O vacancy in amorphous In–Ga–Zn–O with a cation ratio In:Ga:Zn of 3:2:1 was studied in DD-PBE0 (remark: a learned potential made the glass; not checked against measurements), where its σ[ε(+2/0)] over samples, each charge at its lowest-energy site equals 0.21 eV. H_i in a-In-Ti-O (In:Ti = 5:1) was studied in HISS (remark: a learned potential made the glass; not checked against measurements; single trapped electrons weren't searched, and may be lower in hybrids), where its standard deviation across samples of the (+1/-1) charge transition level, using the most stable site for each charge state (hydride only for charge -1) equals 0.17 eV and its σ[ε(+1/-1)] over samples, each charge at its lowest-energy site equals 0.06 eV.